First-principles data

formula  symmetry  theory  calculated widest gap near the Fermi level [eV]  calculated gap between filled and empty levels [eV]
KNa2YCl6  R3  sX-LDA  6.182  6.182